Simulation summary

crystal; space group; method; remark; result
monoclinic ordered In₀.₅Ga₀.₅S; P2₁/m; LDA; -; hole effective mass (harmonic mean over directions) 0.482 m_0
B5P3Sb2; R3m; r2SCAN; doubtful: the gap is so narrow that the bands may be inverted; hole effective mass (harmonic mean over directions) 0.279 m_0
monoclinic KNaYScS₄; P2/m; r2SCAN; -; hole effective mass (harmonic mean over directions) 0.554 m_0
monoclinic CoSr₂I₆; C2/m; r2SCAN+rVV10; doubtful; hole effective mass (harmonic mean over directions) 1.474 m_0
trigonal BSeF; P3m1; r2SCAN+D3(BJ); doubtful; hole effective mass (harmonic mean over directions) 0.331 m_0
trigonal RaP₂O₆; P-31m; TASK; doubtful; hole effective mass (harmonic mean over directions) 2.825 m_0
trigonal SrGe₂Te₃; P-3m1; MS0; doubtful; hole effective mass (harmonic mean over directions) 0.270 m_0
orthorhombic BaSrHgP₂; Cmc2₁; r2SCAN; -; hole effective mass (harmonic mean over directions) 0.298 m_0
monoclinic Ga₂Al₂AsSb₃; Cm; r2SCAN; -; hole effective mass (harmonic mean over directions) 0.151 m_0
rhombohedral CaZn₃Se₃Te; R3m; r2SCAN; -; hole effective mass (harmonic mean over directions) 0.318 m_0
cubic NaAgLiRhH₆; F-43m; LDA; -; "hole effective mass (harmonic mean over directions) 0.765 m_0; G_Hill 35.79 GPa; Hill-averaged Young's modulus 91.27 GPa; ω_max(Γ) of the simulation cell 2097 1/cm; Poisson's ratio (Hill) 0.275; longitudinal acoustic velocity (polycrystalline average) 4.834 km/s"
trigonal Li₂BaO₂; P-3m1; BEEF-vdW; doubtful; hole effective mass (harmonic mean over directions) 1.728 m_0
trigonal SrTiP₂O₈; P-3; r2SCAN; -; hole effective mass (harmonic mean over directions) 1.905 m_0
tetragonal ordered ZnS₀.₇₅Te₀.₂₅; I-42m; r2SCAN; -; "hole effective mass (harmonic mean over directions) 0.357 m_0; ω_max(Γ) of the simulation cell 310.6 1/cm"
orthorhombic Y₃GaInN₅; Imm2; PBEsol; -; hole effective mass (harmonic mean over directions) 0.434 m_0
trigonal CoAg₃C₆As₆; P-31m; MGGAC; doubtful; hole effective mass (harmonic mean over directions) 1.512 m_0